Compound; Symmetry; Case; Functional; Remark; Result
zinc(II) oxide (ZnO); P6_3mc; substitutional Hg on the Zn site at the (10-10) IDB*, charge 0; r²SCAN; not checked against measurements; E_seg at the site nearest the fault plane, negative for binding -0.089 eV
monoclinic hafnia; P2_1/c; interstitial C atom, net spin 1 μB at charge -3 and 0 μB at charge -4, in a metastable form at charge -4; DD-r2SCAN; "one charge is never the lowest (negative U); the same atoms are lower as another defect; the host also self-traps holes; such barriers missed their lab check, and real ones can be far lower"; Marcus-theory energy barrier to hole capture, initial charge -4 2.14 eV
a free-standing (010) film of 6 cation layers cut from polar orthorhombic (Pca21) ZrO2; -; polar axis c, 1×2 cell, bare; HSE06 on r2SCAN+rVV10 geometries; "this method missed its lab check; the k-mesh can miss a band edge"; "bulk-referenced IP of the surface with the higher vacuum energy 9.15 eV; ionization energy from the bulk VBM at the surface with the lower vacuum level 8.40 eV"
single rhodium adatom on the rhodium/silicon-terminated (010) face of MnP-structured RhSi; -; ideal cut; GGA-PBEsol; "the same calculation in r2SCAN missed its lab check on pure metals' adatoms; a lower path may exist"; "migration barrier across [100] 2.46 eV; activation energy for diffusion perpendicular to [100] (formation + migration), stoichiometric crystal at 300 °C 2.80 eV"
germanium (Ge); Fd-3m; coherent (111) twin boundary, under 2% compressive biaxial strain in the plane; PBEsol on r2SCAN geometries; not checked against measurements; planar fault energy 21.7 mJ/m²
amorphous InGaZnO4 quenched at 3 K/ps; -; O atom (bonded to 3 In at 2.06 to 2.10 Å), defect-free, quenched sample 7; LAK on r2SCAN geometries; "such values missed their lab check; a learned potential made the glass"; ¹⁷O quadrupolar coupling constant C_Q 4.36 MHz
amorphous WO3 with 4.1 OH per nm² (a model of tungsten's native oxide); -; "reaction O-H* + Ru(tmm)(CO)3 → O-Ru(CO)3(tmm·H)* (Ru(tmm)(CO)3 = tricarbonyl(trimethylenemethane)ruthenium) at a full inhibitor layer of acetic acid (bound by AcOH + OH* → C2H3O2* + H2O; 3.4 per nm²), 1.46 nm² cell, gas at 10 Pa"; transition-state theory on optB88-vdW//r2SCAN+rVV10; "not checked against measurements; an unconfirmed saddle; one patch of a glass that a learned potential made; the product can fall back, so it assumes a further step that takes 1 s; with estimated vibrations"; "log10(net TOF / s⁻¹) at 150 °C, without competing reactions -16.8; log10(net TOF / s⁻¹) at 250 °C, without competing reactions -16.3; log10(net TOF / s⁻¹) at 350 °C, without competing reactions -15.9"
Si-terminated fluorite NiSi2(111) under a thin melt-quenched TaN layer; -; layer of 44 atoms per nm², mean of 2 samples, cut with its top layer 0.78 Å above the next (Ni) layer, 151 Å² surface cell; PBEsol + Boltzmann transport; "the same calculation in r2SCAN missed its lab check on pure metals; a learned potential made the layer"; "drift-momentum loss fraction 1 − p on electron scattering (specular = 0) 0.810; one surface's contribution to (ρ − ρ0)d in a thick film 22.94 μΩ cm nm"
Si-terminated fluorite CoSi2(111) / C11b MoSi2(110) junction; -; listed from the bottom up, matched at 4:3 surface cells, strained by up to 2.2%, close-packed rows parallel; PBEsol + Landauer transport; "the same calculation in r2SCAN missed its lab check on sharp joins of pure metals; an idealized interface; sensitive to the cell, as the crystal has few channels; a lower structure may exist"; "area-specific resistance 8.99 fΩ m²; average electron backscattering probability at the interface for incidence from the lower CoSi2 91.1 %; mean electron reflection probability, upper MoSi2 side 40.2 %; area-normalised Landauer conductance, G/A 0.07303 ×10¹⁵ S/m²"
Si in place of one Mo atom 1.1 Å below the Si-terminated tetragonal MoSi2(112) surface; -; Si relaxes off the site; rev-vdW-DF2; "this method missed its lab check on pure metals; a host atom moved far off its site"; "substitutional energy of Si at the Mo site (μ_Si and μ_Mo from the pure solids) 3.07 eV; segregation energy ΔE_seg referenced to a like site 5.0 Å beneath the surface (negative values favour this site) -0.96 eV"
amorphous SiO2 with 4.1 OH/nm²; -; reaction O-H* + Hf(MeCp)2Me(OMe) → O-Hf(MeCp)2Me* + MeOH (Hf(MeCp)2Me(OMe) = methoxo(methyl)bis(methylcyclopentadienyl)hafnium), 1.45 nm² cell; ωB97M-V//r2SCAN+rVV10; "not checked against measurements; one patch of a glass that a learned potential made; the reference surface relaxed to a lower form; the slab has a lower form"; "reaction energy to the adsorbed products, relative to the separated reactants -1.42 eV; reaction energy between isolated reactants and isolated products -1.25 eV; energy cost of desorbing the volatile by-product 0.17 eV"
the reaction CH2NCH* → CH2NC* + H* on N-terminated ε-TaN(10-11); -; -; RPBE//rev-vdW-DF2; the barrier may be too low, as DFT didn't follow the whole path; activation energy (Ea) relative to the adsorbed reactant state 1.15 eV
the reaction cyclo[CH(O)CHCHCHCHCH]* → C6H6* + O* on Ru(0001); -; -; rev-vdW-DF2; -; "O–C distance in the transition state, breaking bond 1.76 Å; imaginary frequency of the transition state (magnitude, rigid slab) 420 cm⁻¹; q_ads(TS), net Bader charge -0.96 e; ZPE correction to Ea,fwd -0.02 eV"
amorphous Ga-Zn oxide (Ga:Zn = 2:1); -; O atom (bonded to 2 Ga and 2 Zn at 1.87 to 2.09 Å), defect-free, quenched sample 2; r²SCAN; "such values missed their lab check; a learned potential made the glass"; "¹⁷O quadrupolar coupling constant C_Q 3.49 MHz; quadrupole asymmetry parameter η 0.47"
HF-assisted B–F bond hydrolysis in aqueous [B(OH)2F-F]⁻; -; 3 further explicit waters, etchant at 1 mol/L, dissociative path; r2SCAN-D4/SMD//B3LYP-D4; this method missed its lab check; "relative Gibbs energy of the pre-reactive complex (25 °C, separated reactants as zero) 3.4 kJ/mol; Gibbs energy of the first transition state relative to the separated reactants (B-F breaks and H transfer, 25 °C) 44.2 kJ/mol; Gibbs free energy of the intermediate (bond cleaved, nothing in its place) relative to the separated reactants at 25 °C 23.9 kJ/mol; Gibbs free energy ΔG at 25 °C of the second transition state, in which the B–O bond forms and hydrogen is transferred, referenced to infinitely separated reactants 35.5 kJ/mol; product-complex free energy at 25 °C, referenced to the free reactants 22.6 kJ/mol"
aluminum at the coincidence-lattice interface between Mo(110) and bcc Ta(110); -; one solute atom per 0.63 nm², matched at 9:8 surface cells, rotated by 19.5°, Ta strained by 1.1% and 1.1%; GGA-PBEsol; "the same calculation in r2SCAN missed its lab check; an idealized interface, with no sites tried inside the Ta; an atom of the conductor has entered the other material"; ΔW_sep per solute atom (Rice-Wang), solute on the Mo fracture surface, negative for embrittlement -1.15 eV
Al at the Σ3(111)[1-10] coherent twin boundary in fcc Cu; -; substituting for Cu, 1.51 solute atoms per nm²; PBEsol + Landauer transport; "the same calculation in r2SCAN missed its lab check on pure metals' clean boundaries; the solute hardly binds there; the solute's site lies off the boundary plane; may not be converged"; "solute contribution to the specific grain boundary resistance 0.0081 fΩ m²; area-specific resistance 0.0348 fΩ m²; average probability of electron reflection 3.73 %; area-normalised Landauer conductance, G/A 1.073 ×10¹⁵ S/m²"
dissociation of adsorbed CNH2 into adsorbed CNH and an adsorbed H atom on Si-terminated IrSi(011) (axes b < a < c); -; -; harmonic transition-state theory on r2SCAN+rVV10//rev-vdW-DF2; the same calculation in rev-vdW-DF2 missed its lab check on barriers; "base-10 logarithm of the forward reaction rate constant in s⁻¹ at 200 °C 3.8; base-10 logarithm of the forward reaction rate constant in s⁻¹ at 300 °C 5.3; base-10 logarithm of the forward reaction rate constant in s⁻¹ at 400 °C 6.5; log10 of the site-normalized backward rate constant in s⁻¹ at unit coverages, 300 °C 2.6"
tetragonal stannous oxide; -; B substituting for Sn; DD-RSH-CAM; -; "closest boron–oxygen distance, charge state +1 1.36 Å; distance of the B atom from the lattice site, charge +1 1.28 Å"
Ta; Im-3m; in shear on (123) along [11-1], other stresses relaxed; GGA-PBEsol; "the same calculation in r2SCAN missed its lab check; the functionals may not fail in the same way"; theoretical strength in shear τth (first local maximum of the Cauchy stress) 10.1 GPa
reaction Ni(tmeda)Cl2* → Ni(CH3N(CH2)CH2CH2N(CH3)CH3)Cl2* + H* on Ni/Si-terminated NiSi(111); -; tmeda: tetramethylethylenediamine; harmonic transition-state theory on rev-vdW-DF2; "this method missed its lab check on barriers; it probably has a faster way to split"; "base-10 logarithm of the forward reaction rate constant in s⁻¹ at 200 °C -3.7; base-10 logarithm of the forward reaction rate constant in s⁻¹ at 300 °C -1.0; base-10 logarithm of the forward reaction rate constant in s⁻¹ at 400 °C 1.0; log10 of the site-normalized backward rate constant in s⁻¹ at unit coverages, 300 °C -15.8; reactive sticking coefficient at 300 °C (log10) 0.0"
cubic diamond (carbon); -; interstitial Cl atom, charge +1, no free-carrier scattering; HSE06 (partly with r2SCAN force constants) + T-matrix and Boltzmann transport; "the same calculation in r2SCAN missed its lab check on dopants that give free carriers; rough, as it's largely extrapolated to long waves; from a small supercell, whose images affect the defect strongly"; phononic thermal conductivity at 300 K with 1 × 10²¹ defects per cubic centimetre 194 W m-1 K-1
gas-phase dissociative ionization e⁻ + BH2(OEt) → BH(OEt) + H⁺ + 2 e⁻; -; -; CCSD(T)//ωB97X-D3(BJ); not checked against measurements; thermodynamic threshold (T = 0 K) 18.03 eV
In–F bond in gas-phase InF; -; -; CCSD(T)//ωB97X-D3(BJ); not checked against measurements; bond dissociation energy D_0 5.37 eV